DFT results

Task: estimate the PBEsol on rescaled r²SCAN geometries result for a freestanding 1.14 nm (110) film of WSi2 in I4/mmm (5 atomic planes, ordered array of 5.6 F adatoms per nm² on the upper surface) (remark: not checked against measurements).
Answer: fluorine adsorption energy ΔE_ads per adatom (referenced to ½ F2, negative if favorable, without zero-point correction) -3.67 eV